B2Al2PAs3 in Cm by DFT-HSE06 -> calculated minimum direct band gap 1.349 eV
Ag2CdSiSe4 in I-42m by DFT-HSE06 -> calculated energy gap 1.3 eV